Simulation summary

Formula & Symmetry & Case & Theory & Remark & Result \\
\hline
RuCoCu & P-3m1 & (10-10) surface, 6.7 Å film & DFT-HSE06 & doubtful: the run may have ended in a false, metastable or unconverged electronic or spin state & work function 4.38 eV \\
Ti2TaNbC3 & R3m & (11-20) surface, 7.7 Å film & SG4 & - & density of states within about 0.2 eV of the Fermi level 0.559 states/eV per atom \\
rhombohedral ZrBrCl & R3m, #160 & 2D slab, 4 layers & N12-SX & - & calculated smallest direct gap 0.943 eV \\
Ga4Al2N3P3 & P2 & neutral P vacancy (next to 2 Al and 2 Ga), 24-atom cell, from the pure elements & SevenNet-l3i5+D3(BJ) (machine-learned potential) & - & formation energy 1.33 eV \\
tetragonal Rh$_{5}$Ti$_{4}$Mg(110) & P4/mmm, #123 & 4.4 Å film & DFT-r2SCAN & - & density of states within about 0.2 eV of the Fermi level 0.682 states/eV per atom \\
monoclinic Cu$_{2}$Au$_{4}$Ba$_{3}$(010) & C2/m, #12 & 9.2 Å film & DFT-HSE06 & - & density of states within about 0.2 eV of the Fermi level 0.286 states/eV per atom \\
CaGa2Sn & Pnma & Ge substituting for Sn, 1 in 8 & DFT-PBEsol & - & density of states within about 0.4 eV of the Fermi level 0.275 states/eV per atom \\
Ti2Ir3Sn2 & R3m & (11-20) surface, 4.4 Å film & DFT-HSE06 & - & work function 4.14 eV \\
rhombohedral Al$_{4}$Ga$_{4}$PAs$_{7}$ & R3, #146 & neutral Ga-site vacancy (site 1 of 2), 32-atom cell & DFT-HSE06 & - & calculated widest gap near the Fermi level 0.594 eV; calculated gap between filled and empty levels 0.000 eV \\
monoclinic Ti$_{2}$Hf$_{3}$S$_{2}$Se$_{8}$ & C2/m, #12 & - & HSE06+D3(BJ) & - & calculated widest gap near the Fermi level 0.703 eV; calculated gap between filled and empty levels 0.703 eV \\
monoclinic Ga$_{2}$Au$_{3}$Y(100) & C2/m, #12 & 22.9 Å film & DFT-HSE06 & - & calculated band gap 0.00 eV \\
tetragonal AgNiPt$_{4}$ & P4/mmm, #123 & - & MACE-MPA-0 (machine-learned potential) & - & lowest optical phonon at the zone centre (negative if imaginary) 49.14 cm⁻¹ \\
orthorhombic NiCoPt$_{2}$Fe$_{10}$Mn$_{2}$ & Imm2, #44 & - & DFT-r2SCAN & - & volume 12.5 Å³/atom \\
tetragonal Ni$_{2}$HfSi$_{2}$ & I4/mmm, #139 & - & DFT-PBEsol & - & density of states within about 0.4 eV of the Fermi level 0.553 states/eV per atom \\
monoclinic In$_{5}$P$_{3}$Sb$_{2}$ & C2, #5 & neutral In-site vacancy (site 2 of 3), 30-atom cell & DFT-PBEsol & - & calculated gap between filled and empty levels 0.000 eV \\
rhombohedral TaLi$_{7}$O$_{6}$ & R3, #146 & Pt-on-Li substitution (site 1 of 3), 1 in 28 & mBEEF & doubtful: it includes the strain energy of another functional's geometry & substitution energy 7.08 eV \\